Simulation summary

Crystal & Space group & Theory & Result \\
\hline
tetragonal calcium copper gallium silicide (Ca$_{2}$Cu$_{4}$GaSi$_{3}$) & P$\bar{4}$m2 & r2SCAN & ε$_{2}$ at 3 eV excluding the intraband (Drude) term 7.8; ε$_{2}$ at 5 eV excluding the intraband (Drude) term 7.8 \\
monoclinic Mg-Ag-In compound Mg$_{8}$Ag$_{2}$In & C2/m & r2SCAN & ε$_{2}$ at 0.5 eV excluding the intraband (Drude) term 140; ε$_{2}$ at 0.75 eV excluding the intraband (Drude) term 83; ε$_{2}$ at 1 eV excluding the intraband (Drude) term 53; ε$_{2}$ at 1.25 eV excluding the intraband (Drude) term 39; ε$_{2}$ at 1.5 eV excluding the intraband (Drude) term 27; ε$_{2}$ at 2 eV excluding the intraband (Drude) term 15 \\
Pd8BBi2 & C2/m & r2SCAN & ε$_{2}$ at 0.5 eV excluding the intraband (Drude) term 79; ε$_{2}$ at 0.75 eV excluding the intraband (Drude) term 49; ε$_{2}$ at 1 eV excluding the intraband (Drude) term 41; ε$_{2}$ at 1.25 eV excluding the intraband (Drude) term 31; ε$_{2}$ at 1.5 eV excluding the intraband (Drude) term 23; ε$_{2}$ at 2 eV excluding the intraband (Drude) term 16 \\
hexagonal lanthanum scandium nickel phosphide (LaScNiP$_{2}$) & P6$_{3}$mc & r2SCAN & ε$_{2}$ at 3 eV excluding the intraband (Drude) term 11; ε$_{2}$ at 5 eV excluding the intraband (Drude) term 10 \\
tetragonal calcium yttrium nickel oxide (CaYNiO$_{4}$) & I4mm & r2SCAN+U & ε$_{2}$ at 3 eV excluding the intraband (Drude) term 1.6; ε$_{2}$ at 5 eV excluding the intraband (Drude) term 0.73 \\
MgAl & Cmcm & r2SCAN & ε$_{2}$ at 3 eV excluding the intraband (Drude) term 7.3; ε$_{2}$ at 5 eV excluding the intraband (Drude) term 1.4 \\
monoclinic La-Ag-In compound LaAg$_{3}$In$_{2}$ & C2/m & r2SCAN & ε$_{2}$ at 3 eV excluding the intraband (Drude) term 10; ε$_{2}$ at 5 eV excluding the intraband (Drude) term 5.2 \\
SrCa2LaCo & P4/mmm & r2SCAN & ε$_{2}$ at 0.5 eV excluding the intraband (Drude) term 41; ε$_{2}$ at 0.75 eV excluding the intraband (Drude) term 29; ε$_{2}$ at 1 eV excluding the intraband (Drude) term 27; ε$_{2}$ at 1.25 eV excluding the intraband (Drude) term 19; ε$_{2}$ at 1.5 eV excluding the intraband (Drude) term 14; ε$_{2}$ at 2 eV excluding the intraband (Drude) term 13 \\
monoclinic Sr-Ni compound SrNi$_{2}$ & C2/m & r2SCAN & ε$_{2}$ at 0.5 eV excluding the intraband (Drude) term 64; ε$_{2}$ at 0.75 eV excluding the intraband (Drude) term 45; ε$_{2}$ at 1 eV excluding the intraband (Drude) term 37; ε$_{2}$ at 1.25 eV excluding the intraband (Drude) term 25; ε$_{2}$ at 1.5 eV excluding the intraband (Drude) term 19; ε$_{2}$ at 2 eV excluding the intraband (Drude) term 14 \\
tetragonal La-Rh-Sn compound LaRh$_{4}$Sn$_{6}$ & I$\bar{4}$2m & r2SCAN & ε$_{2}$ at 3 eV excluding the intraband (Drude) term 17; ε$_{2}$ at 5 eV excluding the intraband (Drude) term 10 \\
CaZn5 & P6/mmm & r2SCAN & ε$_{2}$ at 3 eV excluding the intraband (Drude) term 15; ε$_{2}$ at 5 eV excluding the intraband (Drude) term 5.2 \\
tetragonal La-Pd-In compound LaPdIn$_{6}$ & P4/mmm & r2SCAN & ε$_{2}$ at 0.5 eV excluding the intraband (Drude) term 68; ε$_{2}$ at 0.75 eV excluding the intraband (Drude) term 44; ε$_{2}$ at 1 eV excluding the intraband (Drude) term 32; ε$_{2}$ at 1.25 eV excluding the intraband (Drude) term 32; ε$_{2}$ at 1.5 eV excluding the intraband (Drude) term 27; ε$_{2}$ at 2 eV excluding the intraband (Drude) term 29 \\